[hybrid DFT (HSE06)] ordered NbAs0.25P0.75 (Pm, no. 6), neutral Nb vacancy defect (Vac_Nb) (site 6 of 8), 32-atom supercell, elemental reference states (remark: doubtful: it includes the strain energy of another functional's geometry): E_f = 4.87 eV